Calculated properties

aqueous conversion of [NbO(C3H2O4)(OH)(H2O)2] (distorted octahedral, singlet, ligand bound by 2 carboxyl O) to [NbO(C3H3O4)(OH)2(H2O)] (octahedral, singlet, ligand bound by 2 carboxyl O, protonated at carboxyl O), balanced by liquid water; ligand, in any protonation state: malonate by LC-ωPBE-D3(BJ)/SMD//B3LYP-D4 with no outer waters (remark: not checked against measurements) → standard Gibbs energy change at 25 °C 2.0 kJ/mol
amorphous SiO2 with 4.1×10¹⁴ OH/cm², Hf(NO3)4 adsorbed on a full inhibitor layer of bis(dimethylamino)dimethylsilane (bound by SiMe2(NMe2)2 + H* → SiC4H12N* + C2H7N; 2.1 per nm²), less one molecule per cell,, A = 1.45 nm², P = 10 Pa by transition-state theory on rev-vdW-DF2//r2SCAN+rVV10 (remark: not checked against measurements; one patch of a glass that a learned potential made; the reference layer relaxed to a lower form; the slab has a lower form; with estimated vibrations) → log10 of the equilibrium fractional coverage by the intact molecule, ignoring reactions (250 °C) -8.5
C2H4/RhAl(110) with mixed Al/Rh termination by r2SCAN+rVV10//rev-vdW-DF2 (remark: the same calculation in rev-vdW-DF2 missed its lab check on binding energies) → harmonic free energy of adsorption at 10 Pa (200 °C) -0.09 eV, harmonic free energy of adsorption at 10 Pa (300 °C) 0.15 eV, harmonic free energy of adsorption at 10 Pa (400 °C) 0.38 eV
GaN, tungsten diffusing interstitially, path: the lowest for long-range travel within one plane, charge +3 by HSE06 (remark: not checked against measurements) → migration barrier 1.35 eV, migration volume (positive if pressure raises the barrier) 1.6 Å³
surface dissociation step SiH3I* + * → SiH3* + I* on Co/Si-terminated CoSi(100) by harmonic transition-state theory on rev-vdW-DF2 (remark: this method missed its lab check on barriers; it probably has a faster way to split) → log10 of the forward rate constant in s⁻¹ (200 °C) 9.6, log10 of the forward rate constant in s⁻¹ (300 °C) 10.1, log10 of the forward rate constant in s⁻¹ (400 °C) 10.5, log10 of the backward rate constant in s⁻¹ (300 °C, per site at unit coverages) 9.1, log10 of the reaction probability per collision from the gas (300 °C) 0.0
a free-standing (110) film of 10 cation layers cut from rock salt (Fm-3m) MgO, 2×2 cell, with 7 H2O taken up on each face per 50 Å² cell by one-shot HSE06 on r2SCAN+rVV10 orbitals and geometries (remark: not checked against measurements; some molecules are loosely bound and turn easily; sensitive to the arrangement of H) → change in ionisation energy from the bare film (from the bulk band edge, mean of both faces) 1.31 eV
rutile TiO2 with 1 Mg for Ti and 1 O vacancy in 12 formula units, lowest arrangement found, stress-free, space group Pm, the ideal rutile cell's axes a ≤ b by LDA (remark: the same calculation in PBEsol on the r2SCAN+rVV10 structure missed its lab check) → optical permittivity along a 6.53, optical permittivity along b 6.53, optical permittivity along c 7.62
amorphous Ta2O5 with 4.7×10¹⁴ OH/cm², reaction Ru(tmm)(CO)3 → Ru(tmm)(CO)2* + CO (Ru(tmm)(CO)3 = tricarbonyl(trimethylenemethane)ruthenium) at a full inhibitor layer of butanethiol (bound by BuSH + OH* → C4H9S* + H2O; 3.1 per nm²), less one molecule per cell,, A = 1.27 nm², P = 10 Pa by transition-state theory on HSE06-D3(BJ)//r2SCAN+rVV10 (remark: not checked against measurements; an unconfirmed saddle; one patch of a glass that a learned potential made; the slab has a lower form; with estimated vibrations) → log10 of the rate constant of the reaction from the adsorbed state in s⁻¹ (250 °C) -9.1
the gas-phase ion-pair formation e⁻ + Ga(CH2Ph)Cl2 → GaCl2⁻ + CH2Ph⁺ + e⁻ by r2SCAN-D4//ωB97X-D3(BJ) (remark: not checked against measurements) → thermochemical threshold energy at 0 K 6.81 eV
amorphous HfO2 with 6.7 OH per nm², reaction O-H* + HfCp2Me2 → O-Hf(C5H5)2Me* + CH4 (HfCp2Me2 = bis(cyclopentadienyl)dimethylhafnium) at a full inhibitor layer of bis(dimethylamino)dimethylsilane (bound by SiMe2(NMe2)2 + H* → SiC4H12N* + C2H7N; 1.7 per nm²), 1.19 nm² cell by r2SCAN+rVV10 (remark: not checked against measurements; one patch of a glass that a learned potential made) → transition-state energy (relative to the separated reactants) 1.46 eV, activation barrier (from the adsorbed state) 2.08 eV, shift of the transition-state energy by the inhibitor (inhibited less uninhibited surface, each at its best site) 1.90 eV, reaction energy (from the separated reactants to the adsorbed products) -0.50 eV, reaction energy (from the separated reactants to the separated products) -0.61 eV
short-circuited V/o-Hf0.5Zr0.5O2/V heterostructure (polar Pca2_1 phase, all layers (111)-oriented), 6 cation planes thick, ordered alloy, bcc V strained to fit the film, abrupt single-domain model, polarization counted from cubic fluorite, at the interface that the polarization points away from by r2SCAN+rVV10 (remark: not checked against measurements; an electrode reconstructed) → areal density of contacts from the film's O to the electrode's V 15.5 per nm², shortest length of contacts from the film's O to the electrode's V 1.93 Å, mean length of contacts from the film's O to the electrode's V 2.04 Å, areal density of contacts from the film's Hf to the electrode's V 22.1 per nm², shortest length of contacts from the film's Hf to the electrode's V 2.78 Å, mean length of contacts from the film's Hf to the electrode's V 3.50 Å
*SiCl3I → *SiCl2I + *Cl on C54-TiSi2(111) (Si-terminated) by harmonic transition-state theory on rev-vdW-DF2 (remark: this method missed its lab check on barriers) → log10 of the forward rate constant in s⁻¹ (200 °C) 7.4, log10 of the forward rate constant in s⁻¹ (300 °C) 8.3, log10 of the forward rate constant in s⁻¹ (400 °C) 8.9, log10 of the backward rate constant in s⁻¹ (300 °C, per site at unit coverages) 0.2, log10 of the reaction probability per collision from the gas (300 °C) -4.8
N in place of one Al atom 4.4 Å below the Al/Ir-terminated IrAl(110) surface, N relaxes off the site by BEEF-vdW on rescaled rev-vdW-DF2 geometries (remark: the same calculation in rev-vdW-DF2 missed its lab check on pure metals) → substitution energy (N taken from gaseous NH3 minus 3/2 H2, Al returned to solid Al) 6.13 eV
clean (0001) facet of Ru, reaction HfCp(NMe2)3 → C11H22HfN3* + H* (by C-H scission; HfCp(NMe2)3 = (cyclopentadienyl)tris(dimethylamido)hafnium) at a full inhibitor layer of 2,2,6,6-tetramethyl-3,5-heptanedione (enol) (bound by Hthd → C11H19O2* + ½ H2; 1.9 per nm²), 1.57 nm² of surface per supercell by optB88-vdW//r2SCAN+rVV10 (remark: not checked against measurements) → transition-state energy (relative to the separated reactants) 1.45 eV, activation barrier (from the adsorbed state) 2.33 eV, shift of the transition-state energy by the inhibitor (inhibited less uninhibited surface, each at its best site) 3.62 eV
amorphous In-Ga oxide (In:Ga = 1:2), O atom (bonded to 3 Ga; 3.09 Å from the defect) at interstitial H (charge -1; as a hydroxyl; nearest metals Ga at 2.3 Å, Ga at 2.6 Å, Ga at 2.7 Å, In at 2.8 Å and Ga at 3.1 Å) by r2SCAN (remark: not checked against measurements; a learned potential made the glass; metals trap two of the electrons, and in HSE06 such forms are almost never as stable as charge +1; includes a lasting rearrangement of the glass; without the cell's charged background, about 0.2 eV higher per unit of positive charge; with the core hole its sign may differ) → initial-state O 1s binding-energy shift (relative to its element's mean in the defect-free film) 0.42 eV, initial-state O 1s binding-energy shift (relative to the same atom without the defect) -0.19 eV
isolated neutral Al–Cr diatomic system, lowest electronic state found, positive when Cr carries the partial positive charge by scalar-relativistic r2SCAN → dipole moment (1 Å apart) 2.92 D, dipole moment (1.1 Å apart) 3.45 D, dipole moment (1.2 Å apart) 3.62 D, dipole moment (1.3 Å apart) 3.20 D, dipole moment (1.4 Å apart) 2.85 D, dipole moment (1.5 Å apart) 2.90 D
electron-induced dipolar dissociation of gaseous Sn(OH)3 into Sn(OH)2⁺ and OH⁻ by r2SCAN-D4//ωB97X-D3(BJ) (remark: not checked against measurements) → thermochemical threshold energy at 0 K 9.53 eV
AlAs, molybdenum-for-aluminum substitution, q = +1, 2 unpaired spins, without phonon-carrier scattering by PBEsol (partly with r2SCAN force constants) + T-matrix and Boltzmann transport (remark: the same calculation in r2SCAN missed its lab check on dopants that give free carriers; the defect's scattering is probably a little low; leaves out scattering by the defect's spin or reorientation) → lattice thermal conductivity at 300 K (1e17 defects/cm³) 70.4 W/(m K), lattice thermal conductivity at 300 K (1e18 defects/cm³) 69.1 W/(m K), lattice thermal conductivity at 300 K (1e19 defects/cm³) 59.6 W/(m K), lattice thermal conductivity at 300 K (1e20 defects/cm³) 32.9 W/(m K), lattice thermal conductivity at 300 K (1e21 defects/cm³) 12.4 W/(m K)
gas-phase dissociation GeMeCl3 → GeCl3 + CH3 by r2SCAN-D4//ωB97X-D3(BJ) (remark: not checked against measurements) → bond dissociation energy at 0 K 3.06 eV
theta-Al2O3 (No. 12), sodium interstitial, minimum-energy geometry along the jump path by HSE06 (remark: a rival form or path lies close; not checked against measurements) → lowest principal value of the elastic dipole (positive if it expands the crystal) (charge +1, Fermi level at the valence band top) 3.2 eV, middle principal value of the elastic dipole (positive if it expands the crystal) (charge +1, Fermi level at the valence band top) 16.3 eV, highest principal value of the elastic dipole (positive if it expands the crystal) (charge +1, Fermi level at the valence band top) 21.4 eV
W (Im-3m), Bi on W's site at the 1/2⟨111⟩ screw dislocation, Burgers vector 1/2⟨111⟩, line along ⟨111⟩, one defect per 8.2 Å of line by PBEsol → distance from Bi to its nearest atom (at the core) 2.75 Å, Löwdin charge of Bi (at the core) 0.03 e, distance of its best site from the core's centre 1.5 Å, excess Voronoi volume of its best site in the clean core 3.4 %
amorphous In-Ga-Zn oxide (In:Ga:Zn = 1:3:2), Zn atom (bonded to 4 O; 3.88 Å from the defect) at an O vacancy holding two H (charge +2; as one H on metal and a hydroxyl; the missing O was bonded to 1 Ga and 3 Zn; nearest metals Ga at 1.7 Å, Zn at 2.1 Å, Zn at 2.2 Å, Zn at 2.7 Å and Ga at 3.0 Å) by LAK on r2SCAN geometries (remark: such values missed their lab check; a learned potential made the glass; includes a lasting rearrangement of the glass) → quadrupole coupling C_Q of ⁶⁷Zn -27.2 MHz
gas-phase negative ion formation via e⁻ + RhClBr → RhBr + Cl⁻ by ωB97M-V//ωB97X-D3(BJ) (remark: not checked against measurements) → thermochemical threshold energy at 0 K -0.61 eV
silicon-rich hydrogenated amorphous silicon nitride (SiN:H) with 13% H (modelled as Si52N56H16), reaction Si-Si + H2O → Si-OH + H-Si of one molecule with one Si-Si bond, at one 2.5 Å bond picked as typical, with the attacked Si bonded to 3 N and 1 Si, and the leaving Si to 3 N and 1 Si at angles of 81°, 109° and 133° to the bond, in the product by r2SCAN+rVV10 (remark: the glass is a bond-switching model; the attacked bond doesn't fully break) → Bader charge of the attacked Si 3.06 e, Bader charge of the leaving Si 2.97 e, Bader charge of the molecule's O -1.49 e, Bader charge of the transferred H -0.72 e